Simulation summary

We ran PBEsol on the band of the O-H stretch of weakly hydrogen-bonded OH bonded to Si (one mode per cell) at the reacting site after the step O-H* + Hf(MeCp)2Me(OMe) → O-Hf(MeCp)2Me* + MeOH on SiO$_2$(101) (α-cristobalite, 4.9 single silanols/nm²) (supercell cross-section 1.6 nm²) (remark: the product may have lower forms) and found that its average length of the stretching bonds is 0.981 angstrom.